DFT results

EAM (force field) gives W2TiCuAl8 (P312) (remark: doubtful: it relaxed to a cell whose proportions differ from the given one's by over 8%) a volume per atom of 16.6 Å3/atom.